Calculated properties

| Crystal | System | Method | Remark | Result |
|---|---|---|---|---|
| Be–Tl pair (neutral atoms, isolated) | ΔE = E$_{pair}$ − ΣE_atom, lowest electronic state identified | scalar-relativistic LDA | not checked against measurements; lacks spin-orbit coupling, which matters here | interaction energy (2.2 Å apart) -0.840 eV; interaction energy (2.4 Å apart) -1.046 eV |
| In–Pb pair (neutral atoms, isolated) | ΔE = E$_{pair}$ − ΣE_atom, lowest electronic state identified | scalar-relativistic LDA | not checked against measurements; lacks spin-orbit coupling, which matters here | interaction energy (2 Å apart) 2.553 eV; interaction energy (2.2 Å apart) -0.271 eV; interaction energy (2.4 Å apart) -1.690 eV; interaction energy (2.6 Å apart) -2.319 eV |
| P–Lu pair (neutral atoms, isolated) | ΔE = E$_{pair}$ − ΣE_atom, lowest electronic state identified | scalar-relativistic Hartree-Fock | not checked against measurements | interaction energy (0.25 Å apart) 9970.0 eV; interaction energy (0.3 Å apart) 6314.8 eV; interaction energy (0.35 Å apart) 4213.7 eV; interaction energy (0.4 Å apart) 2929.2 eV; interaction energy (0.45 Å apart) 2086.9 eV; interaction energy (0.5 Å apart) 1506.3 eV |
| an isolated pair of neutral Cu and La atoms | lowest electronic state found, relative to the separate atoms | scalar-relativistic Hartree-Fock | not checked against measurements | interaction energy (0.7 Å apart) 740.1 eV; interaction energy (0.8 Å apart) 439.1 eV; interaction energy (0.9 Å apart) 261.1 eV; interaction energy (1 Å apart) 158.7 eV; interaction energy (1.1 Å apart) 99.62 eV; interaction energy (1.2 Å apart) 64.15 eV |
| Zr–Hg pair (neutral atoms, isolated) | ΔE = E$_{pair}$ − ΣE_atom, lowest electronic state identified | scalar-relativistic LDA | not checked against measurements | interaction energy (0.35 Å apart) 10732.8 eV; interaction energy (0.4 Å apart) 7387.8 eV; interaction energy (0.45 Å apart) 5168.0 eV; interaction energy (0.5 Å apart) 3676.5 eV; interaction energy (0.6 Å apart) 2004.7 eV; interaction energy (0.7 Å apart) 1171.2 eV |
| N–Cl pair (neutral atoms, isolated) | ΔE = E$_{pair}$ − ΣE_atom, lowest electronic state identified | scalar-relativistic MP2 | not checked against measurements | interaction energy (1.4 Å apart) -1.842 eV |
| Ne–K pair (neutral atoms, isolated) | ΔE = E$_{pair}$ − ΣE_atom, lowest electronic state identified | scalar-relativistic r²SCAN | not checked against measurements | interaction energy (1.5 Å apart) 8.260 eV; interaction energy (1.6 Å apart) 5.538 eV; interaction energy (1.8 Å apart) 2.437 eV; interaction energy (2 Å apart) 1.059 eV; interaction energy (2.2 Å apart) 0.465 eV; interaction energy (2.4 Å apart) 0.215 eV |
| an isolated pair of neutral Be and Sr atoms | lowest electronic state found, relative to the separate atoms | scalar-relativistic Hartree-Fock | not checked against measurements | interaction energy (0.8 Å apart) 97.72 eV; interaction energy (0.9 Å apart) 66.14 eV; interaction energy (1 Å apart) 44.95 eV; interaction energy (1.1 Å apart) 30.81 eV; interaction energy (1.2 Å apart) 21.48 eV; interaction energy (1.3 Å apart) 15.32 eV |
| He–Hf pair (neutral atoms, isolated) | ΔE = E$_{pair}$ − ΣE_atom, lowest electronic state identified | scalar-relativistic PBE0 | not checked against measurements; lacks spin-orbit coupling, which matters here | interaction energy (3.25 Å apart) 0.050 eV |
| Ar–Se pair (neutral atoms, isolated) | ΔE = E$_{pair}$ − ΣE_atom, lowest electronic state identified | scalar-relativistic PBE0 | not checked against measurements | interaction energy (0.2 Å apart) 11284.3 eV; interaction energy (0.25 Å apart) 6903.8 eV; interaction energy (0.3 Å apart) 4478.7 eV; interaction energy (0.35 Å apart) 3071.0 eV; interaction energy (0.4 Å apart) 2208.2 eV; interaction energy (0.45 Å apart) 1625.1 eV |
| an isolated pair of neutral P and As atoms | lowest electronic state found, relative to the separate atoms | scalar-relativistic PBE0 | not checked against measurements | interaction energy (1.1 Å apart) 52.73 eV; interaction energy (1.2 Å apart) 33.29 eV; interaction energy (1.3 Å apart) 19.73 eV; interaction energy (1.4 Å apart) 10.44 eV; interaction energy (1.5 Å apart) 4.254 eV; interaction energy (1.6 Å apart) 0.292 eV |
| Ca–Cs pair (neutral atoms, isolated) | ΔE = E$_{pair}$ − ΣE_atom, lowest electronic state identified | scalar-relativistic Hartree-Fock | not checked against measurements | interaction energy (0.25 Å apart) 11162.4 eV; interaction energy (0.3 Å apart) 7211.0 eV; interaction energy (0.35 Å apart) 4877.5 eV; interaction energy (0.4 Å apart) 3442.5 eV; interaction energy (0.45 Å apart) 2515.8 eV; interaction energy (0.5 Å apart) 1880.4 eV |
| F–Ir pair (neutral atoms, isolated) | ΔE = E$_{pair}$ − ΣE_atom, lowest electronic state identified | scalar-relativistic LDA | not checked against measurements; lacks spin-orbit coupling, which matters here | interaction energy (1.4 Å apart) -0.068 eV; interaction energy (1.5 Å apart) -3.153 eV; interaction energy (1.6 Å apart) -4.670 eV |
| an isolated pair of neutral Se and Pt atoms | lowest electronic state found, relative to the separate atoms | scalar-relativistic ωB97M-V | not checked against measurements | interaction energy (0.8 Å apart) 554.0 eV; interaction energy (0.9 Å apart) 341.3 eV; interaction energy (1 Å apart) 212.2 eV |
| B–Ta pair (neutral atoms, isolated) | ΔE = E$_{pair}$ − ΣE_atom, lowest electronic state identified | scalar-relativistic LDA | not checked against measurements | interaction energy (0.45 Å apart) 776.8 eV; interaction energy (0.5 Å apart) 564.3 eV; interaction energy (0.6 Å apart) 314.9 eV |
| B–Cs pair (neutral atoms, isolated) | ΔE = E$_{pair}$ − ΣE_atom, lowest electronic state identified | scalar-relativistic CCSD(T) | not checked against measurements | interaction energy (1.2 Å apart) 31.02 eV; interaction energy (1.3 Å apart) 20.81 eV; interaction energy (1.4 Å apart) 14.02 eV; interaction energy (1.5 Å apart) 9.520 eV; interaction energy (1.6 Å apart) 6.498 eV; interaction energy (1.8 Å apart) 2.949 eV |
| Se–Br pair (neutral atoms, isolated) | ΔE = E$_{pair}$ − ΣE_atom, lowest electronic state identified | scalar-relativistic ωB97M-V | not checked against measurements | interaction energy (0.3 Å apart) 7710.4 eV; interaction energy (0.35 Å apart) 5172.8 eV; interaction energy (0.4 Å apart) 3618.4 eV; interaction energy (0.45 Å apart) 2578.0 eV; interaction energy (0.5 Å apart) 1890.0 eV; interaction energy (0.6 Å apart) 1077.0 eV |
| O–Ga pair (neutral atoms, isolated) | ΔE = E$_{pair}$ − ΣE_atom, lowest electronic state identified | scalar-relativistic PBE0 | not checked against measurements | interaction energy (0.125 Å apart) 11728.5 eV; interaction energy (0.15 Å apart) 8435.6 eV; interaction energy (0.2 Å apart) 4790.1 eV; interaction energy (0.25 Å apart) 3011.5 eV; interaction energy (0.3 Å apart) 2039.1 eV; interaction energy (0.35 Å apart) 1389.6 eV |
| Mg–Zr pair (neutral atoms, isolated) | ΔE = E$_{pair}$ − ΣE_atom, lowest electronic state identified | scalar-relativistic ωB97M-V | not checked against measurements | interaction energy (1.1 Å apart) 67.41 eV; interaction energy (1.2 Å apart) 46.11 eV; interaction energy (1.3 Å apart) 31.68 eV; interaction energy (1.4 Å apart) 21.99 eV; interaction energy (1.5 Å apart) 15.22 eV; interaction energy (1.6 Å apart) 10.78 eV |
| an isolated pair of neutral Zr and Sn atoms | lowest electronic state found, relative to the separate atoms | scalar-relativistic CCSD(T) | not checked against measurements; less sure, as one determinant describes the pair poorly | interaction energy (0.45 Å apart) 3927.1 eV; interaction energy (1.8 Å apart) 9.099 eV |
| H–Fe pair (neutral atoms, isolated) | ΔE = E$_{pair}$ − ΣE_atom, lowest electronic state identified | scalar-relativistic Hartree-Fock | not checked against measurements | interaction energy (1.2 Å apart) 1.304 eV; interaction energy (1.3 Å apart) 0.074 eV |
| an isolated pair of neutral Rb and W atoms | lowest electronic state found, relative to the separate atoms | scalar-relativistic ωB97M-V | not checked against measurements | interaction energy (0.35 Å apart) 9295.5 eV; interaction energy (0.4 Å apart) 6373.6 eV; interaction energy (0.45 Å apart) 4497.9 eV; interaction energy (0.5 Å apart) 3210.0 eV; interaction energy (0.6 Å apart) 1681.4 eV; interaction energy (0.7 Å apart) 952.4 eV |
| an isolated pair of neutral B and Mg atoms | lowest electronic state found, relative to the separate atoms | scalar-relativistic ωB97M-V | not checked against measurements | interaction energy (0.3 Å apart) 691.5 eV; interaction energy (0.35 Å apart) 496.9 eV; interaction energy (0.4 Å apart) 360.9 eV; interaction energy (0.45 Å apart) 265.0 eV; interaction energy (0.5 Å apart) 197.1 eV; interaction energy (0.6 Å apart) 114.1 eV |
| Ta–Bi pair (neutral atoms, isolated) | ΔE = E$_{pair}$ − ΣE_atom, lowest electronic state identified | scalar-relativistic Hartree-Fock | not checked against measurements | interaction energy (0.45 Å apart) 7977.6 eV; interaction energy (0.5 Å apart) 5544.5 eV; interaction energy (0.6 Å apart) 2862.2 eV; interaction energy (0.7 Å apart) 1597.4 eV; interaction energy (0.8 Å apart) 934.2 eV; interaction energy (0.9 Å apart) 568.4 eV |